Computed values

rVV10 predicts that Mo_Se× (site 3 of 7) in ordered W₀.₇₅Mo₀.₂₅Se₁.₇₅Te₀.₂₅ (space group Cm, No. 8) (24-site supercell) has a net spin magnetisation per cell of 2 Bohr magnetons and a largest atomic spin magnetic moment of 1.340 Bohr magnetons.

PBE+D3(BJ) predicts that a nanosheet of WSSe (space group P3̄m1, No. 164) (1-layer) (remark: doubtful) has a CBM depth below vacuum of 3.98 eV.

PBEsol gives the (11-20) surface of Al2AsSb (space group P3m1) (4.2 Å film) an E_vac − E_VBM of 5.48 eV.

LDA gives a nanosheet of rhombohedral tungsten disulphide (1-layer) a calculated minimum vertical band gap of 1.991 eV. In experiments on bulk WS2 (3R, R3m), the smallest direct gap is 2.06 eV (77 K, A exciton transition energy, exciton binding not added).

LDA gives V_In× in InGa₂P₃ (space group P2₁, No. 4) (24-site supercell) (remark: doubtful) a net spin magnetisation per cell of 0.000 Bohr magnetons and a largest atomic spin magnetic moment of 0.000 Bohr magnetons.

PBE gives D022 niobium trialuminide a cell volume per atom of 16.0 Å³ per atom.

HSE03 predicts that the (100) face of bismuth oxysulfide (Bi₂O₂S) (space group I4/mmm, No. 139) (t_film = 7.6 Å) has a calculated electronic band gap of 2.26 eV.

PET-MAD-S 1.6 (machine-learned potential) predicts that the (112̄0) face of α-germanium monotelluride (space group R3m, No. 160) (t_film = 8.4 Å) has a specific surface energy of 0.27 J/m².

PBE+D3(BJ) gives the (112̄0) face of Ga₂AlAs₂Sb (space group P3m1, No. 156) (t_film = 6.3 Å) (remark: doubtful: it includes the strain energy of another functional's geometry) a specific surface energy of 0.78 J/m².

PBE0@PBE gives the (112̄0) face of Mg₂PCl (space group P6̄m2, No. 187) (t_film = 11.2 Å) a calculated minimum vertical band gap of 3.180 eV.

PBEsol gives the (11-20) surface of CdZnTe2 (space group R3m) (8.8 Å film) an E_vac − E_VBM of 5.26 eV.

PBE predicts that Y₃LuO₆ (space group Cm, No. 8) has a formation energy from the elements of -3.56 eV per atom.

PBE predicts that V_Ni× in PdNiSi₂ (space group Pmn2₁, No. 31) (32-site supercell) has an average DOS within approximately ±0.4 eV of the Fermi level of 0.287 states/eV per atom.

PET-OMAD-S (machine-learned potential) predicts that In2GaAl2As5 (space group R3m) has a lowest zone-center optical phonon frequency (negative if imaginary) of 33.52 cm^-1.

PBEsol predicts that a nanosheet of Sb₂Se₂Te has an E_vac − E_VBM of 5.57 eV.

PBE gives the (010) face of yttrium(III) oxide (Y₂O₃) (space group Pccn, No. 56) (t_film = 12.1 Å) a calculated minimum vertical band gap of 2.518 eV. In experiments on bulk Y2O3 (Ia-3), the band gap is 5.6 eV (approximate value).